Crystal & Space group & Case & Method & Result \\
\hline
BaGeAs & - & thin (11-20)-oriented layer, about 9 Å thick, with phosphorus in place of the outermost arsenic & PBEsol & density of electronic states g(E) within roughly 0.2 eV on either side of the Fermi level 0.355 states/eV per atom \\
NiAuSn$_{6}$ & R-3, No. 148 & (10-10) face, t$_{film}$ = 9.2 Å & r²SCAN+rVV10 & surface energy 0.6 J/m^2 \\
RuNbO$_{4}$ & P-42$_{1}$m, No. 113 & F substituting for O (next to 1 Nb and 2 Ru), sublattice concentration 1/16 & r²SCAN & energy of substitution -0.2 eV \\
CaMgSc$_{4}$O$_{8}$ & R3m, No. 160 & Ag substituting for Ca, sublattice concentration 1/4 & r²SCAN+rVV10 & total magnetization of the cell 1 μB; largest local magnetic moment (spin contribution) 0.453 μB \\